DFT results

| Formula | Space group | System | Method | Remark | Result |
|---|---|---|---|---|---|
| ordered Ga0.5Al0.5N | Pmn21, orthorhombic | -3% (001) biaxial strain | PET-OMat-S (machine-learned potential) | - | strain energy per atom 28.69 meV per atom; avg. in-plane stress (+ = tension) -14.35 GPa |
| ordered PtSe0.5S0.5 | Fmmm, orthorhombic | uniaxially strained by -2.25% along [100] | r²SCAN | - | strain energy per atom 4.572 meV per atom; longitudinal stress in uniaxial tension (+) or compression (−) -3.219 GPa |
| Mn3Ga2Al | Cmmm | +1.5% shear strain between [010] and [001] | HSE06 | doubtful | strain energy per atom 0.481 meV per atom; shear component of the stress tensor 0.625 GPa |
| half-Heusler TiIrSb | F-43m | -2.4% uniaxial strain along [110] | PBEsol | - | strain energy per atom 6.323 meV per atom; longitudinal stress in uniaxial tension (+) or compression (−) -4.234 GPa |
| hexagonal perovskite Ba5Ta4O15 | - | +1.6% strain along [1-100], no Poisson relaxation | r²SCAN | - | strain energy per atom 2.769 meV per atom; longitudinal stress in uniaxial tension (+) or compression (−) 3.766 GPa |
| InNbO4 | Pnc2, orthorhombic | -2.4% (001) biaxial strain | r²SCAN | - | strain energy per atom 13.00 meV per atom; avg. in-plane stress (+ = tension) -7.127 GPa |
| CdZnSeTe | R3m, rhombohedral | +1.6% (10-10) biaxial strain | SCAN+rVV10 | - | strain energy per atom 3.825 meV per atom; avg. in-plane stress (+ = tension) 1.400 GPa |
| GeS | P3m1, trigonal | +2% biaxial strain in (0001), no Poisson relaxation | r2SCAN+rVV10 | - | strain energy per atom 5.979 meV per atom; avg. in-plane stress (+ = tension) 2.067 GPa |
| chalcopyrite ZnGeAs2 | - | +2.4% (110) biaxial strain | r²SCAN | - | strain energy per atom 11.88 meV per atom; avg. in-plane stress (+ = tension) 3.406 GPa |
| SrAl2C2 | P-3m1 | +2.4% biaxial strain in the (0001) plane, other dimensions held | rSCAN | - | strain energy per atom 15.06 meV per atom; avg. in-plane stress (+ = tension) 6.830 GPa |
| Sn2PtS3Se3 | P3m1 | +1.2% uniaxial strain along [0001] | r2SCAN+D3(BJ) | - | strain energy per atom 0.248 meV per atom; longitudinal stress in uniaxial tension (+) or compression (−) 0.284 GPa |
| MgCdPbZnSe4 | I-4, tetragonal | +2% strain along [110], no Poisson relaxation | PET-OMAD-S (machine-learned potential) | - | strain energy per atom 1.941 meV per atom; longitudinal stress in uniaxial tension (+) or compression (−) 1.078 GPa |
| Y3Ru2In | P4/mmm, tetragonal | -1% (110) biaxial strain | SevenNet-l3i5 (machine-learned potential) | - | strain energy per atom 0.959 meV per atom; avg. in-plane stress (+ = tension) -0.695 GPa |
| ZnTe | - | +1.5% shear deformation between [110] and [001] | PET-OMAD-S (machine-learned potential) | - | strain energy per atom 0.597 meV per atom; shear component of the stress tensor 0.466 GPa |
| ordered Cd0.25Hg0.75O | Pm, monoclinic | +2% biaxial strain in (010), no Poisson relaxation | optB86b-vdW | - | strain energy per atom 5.822 meV per atom; avg. in-plane stress (+ = tension) 3.074 GPa |
| ordered Mg0.2Cd0.8O | I4/m, tetragonal | -1% (100) biaxial strain | SevenNet-0 (machine-learned potential) | - | strain energy per atom 1.403 meV per atom; avg. in-plane stress (+ = tension) -1.759 GPa |
| AgNCO | P21/m, monoclinic | uniaxially strained by -4.5% along [100] | PET-MAD-S 1.6+D3(BJ) (machine-learned potential) | - | strain energy per atom 2.888 meV per atom; longitudinal stress in uniaxial tension (+) or compression (−) -1.580 GPa |
| In3GaP3As | Pm, monoclinic | -0.75% (001) biaxial strain | PET-OMAD-S+D3(BJ) (machine-learned potential) | - | strain energy per atom 1.043 meV per atom; avg. in-plane stress (+ = tension) -0.955 GPa |
| CuPb2As3 | Cc, monoclinic | +3% (010) biaxial strain | PBEsol | doubtful | strain energy per atom 13.00 meV per atom |
| La2Pt4ZnAg3 | C222, orthorhombic | +2% biaxial strain in (100), no Poisson relaxation | SevenNet-l3i5 (machine-learned potential) | - | strain energy per atom 11.74 meV per atom; avg. in-plane stress (+ = tension) 4.267 GPa |
| rhombohedral BaTiO3 | R3m | +1.5% uniaxial strain along [11-20] | vdW-DF3-opt2 | - | strain energy per atom 1.224 meV per atom; longitudinal stress in uniaxial tension (+) or compression (−) 2.126 GPa |
| InCl2Br | C2/m, monoclinic | +3% shear deformation between [010] and [001] | r2SCAN+D3(BJ) | - | strain energy per atom 0.622 meV per atom; shear component of the stress tensor 0.236 GPa |
| RbK2ScCl6 | R-3 | +1.5% uniaxial strain along [11-20] | MACE-MPA-0 (machine-learned potential) | - | strain energy per atom 0.421 meV per atom; longitudinal stress in uniaxial tension (+) or compression (−) 0.273 GPa |
| Si2N2O | Cmc21 | -1.5% uniaxial strain along [001] | PET-OMat-S (machine-learned potential) | - | strain energy per atom 2.631 meV per atom; longitudinal stress in uniaxial tension (+) or compression (−) -4.597 GPa |
| MgZnSSe | R3m | -2.4% biaxial strain in the (10-10) plane | PBEsol | - | strain energy per atom 8.453 meV per atom; avg. in-plane stress (+ = tension) -2.340 GPa |
| γ′-Ni4N | - | -0.8% (001) biaxial strain | PET-OMat-S (machine-learned potential) | - | strain energy per atom 1.543 meV per atom; avg. in-plane stress (+ = tension) -3.028 GPa |
| Ga5Al2SbAs6 | R3m, rhombohedral | uniaxially strained by +3% along [11-20] | GFN1-xTB (tight binding) | - | strain energy per atom 4.330 meV per atom; longitudinal stress in uniaxial tension (+) or compression (−) 1.936 GPa |
| YTlSSe | P-6m2, hexagonal | uniaxially strained by -2.4% along [0001] | r²SCAN | - | strain energy per atom 3.372 meV per atom; longitudinal stress in uniaxial tension (+) or compression (−) -1.612 GPa |
| CaSnO3 | R-3, rhombohedral | uniaxially strained by -1% along [11-20] | rigid-ion Morse (force field) | - | strain energy per atom 0.738 meV per atom; longitudinal stress in uniaxial tension (+) or compression (−) -1.776 GPa |
| MgSnO2 | I4mm, tetragonal | +1% (100) biaxial strain | r2SCAN+D3(BJ) | - | strain energy per atom 0.584 meV per atom; avg. in-plane stress (+ = tension) 0.551 GPa |
| Hg2Mg2Se3Te | P-4m2, tetragonal | -0.8% (100) biaxial strain | r²SCAN | - | strain energy per atom 0.826 meV per atom; avg. in-plane stress (+ = tension) -0.564 GPa |
| Rb4AlGa3Si2Ge2 | Imm2, orthorhombic | uniaxially strained by +1.6% along [001] | r²SCAN | - | strain energy per atom 2.270 meV per atom; longitudinal stress in uniaxial tension (+) or compression (−) 1.508 GPa |